Within r2SCAN meta-GGA, Cl substituting on the Al site at the (211) twin interface in the θ phase CuAl2 (one solute atom per 0.74 nm²) (remark: not checked against measurements) is found to have a Rice-Wang change in the work of separation per solute atom (negative if embrittling) (solute at its most stable site on either fracture surface) of -2.58 eV, a change in the work of separation per area (solute at its most stable site on either fracture surface) of -0.56 J/m² and a free-surface segregation energy from a substitutional site in bulk CuAl2 (negative if bound) (solute at its most stable site on either fracture surface) of -3.27 eV.
Within r2SCAN-D4//ωB97X-D3(BJ), the gas-phase abstraction Ru(CH2CHCHCH2)(PhEt) + H → Ru(cyclo[C(CH2CH2)CHCHCHCHCH])(CH2CHCHCH2) + H2 (PhEt: ethylbenzene) (remark: the same calculation in ωB97M-V missed its lab check on activation energies) is found to have an activation enthalpy at 298 K (from separated reactants, doublet path) of 11.1 kJ/mol.
N on O's site in amorphous InGaZnO4 of low density (5.24 g/cm³) (charge +1, as N bonded to an O, with O bonded to Ga at 2.06 Å, In at 2.14 Å, and N bonded to Zn at 1.96 Å, Zn at 2.02 Å, In at 2.20 Å) was studied in r2SCAN meta-GGA (remark: a learned potential made the glass), where its O-N bond length equals 1.543 Å, its highest harmonic wavenumber of the defect's atoms, with the host held equals 714 cm-1, its Bader charge of that O equals -0.90 e and its Bader charge of that N equals -0.82 e.
the complexation equilibrium [Sn(H2O)5]²⁺ + C3H2O4²⁻ ⇌ [Sn(C3H2O4)(H2O)2] + 3 H2O in water (ligand, in any protonation state: malonate) was studied in r2SCAN-D4/SMD//B3LYP-D4 with no outer waters (remark: the same calculation in ωB97M-V/SMD missed its lab check; the method's mean absolute error on like measurements is 8.8 log units), where its log10 of the binding constant at 25 °C equals 20.0.
the oxidation by aqueous H2SO5 of the Si–Si bond in silicon modeled as a SiH2(SiH3)–SiH3 cluster (3 further explicit waters, etchant at 1 mol/L, its parts already together, one-step oxidation) was studied in ωB97M-V/SMD//B3LYP-D4 (remark: this method missed its lab check), where its gas-phase electronic part of the Gibbs energy barrier at 25 °C equals 131.8 kJ/mol, its continuum solvation part of the Gibbs energy barrier at 25 °C equals -45.3 kJ/mol, its zero-point part of the Gibbs energy barrier at 25 °C equals 0.6 kJ/mol, its thermal enthalpy part of the Gibbs energy barrier at 25 °C equals 2.8 kJ/mol and its entropic (-TΔS) part of the Gibbs energy barrier at 25 °C equals 45.2 kJ/mol.
Within r2SCAN+rVV10 on rescaled rev-vdW-DF2 geometries, inward diffusion of S at the Ir(111) surface (1.7 S atoms/nm², from its most stable site on the surface to that up to 2.15 Å deep) (remark: not checked against measurements) is found to have an overall barrier (without zero-point energy) of 4.39 eV.
Within PBEsol (partly with r2SCAN force constants) + T-matrix and Boltzmann transport, the point defect Fe_Ga in GaAs (neutral, 5 unpaired electrons, 1e20 defects/cm³) (remark: the same calculation in r2SCAN missed its lab check; leaves out scattering by the defect's spin or reorientation; the change in the bonds probably reaches beyond the atoms calculated) is found to have a lattice thermal conductivity at 200 K of 43.5 W/(m K), a lattice thermal conductivity at 400 K of 21.8 W/(m K) and a lattice thermal conductivity at 600 K of 14.2 W/(m K).
the gas-phase dissociative electron attachment e⁻ + InMe2(NHMe) → InMe2⁻ + NHMe was studied in PBE0-D3(BJ)//ωB97X-D3(BJ) (remark: not checked against measurements), where its thermochemical threshold energy at 0 K equals 1.63 eV.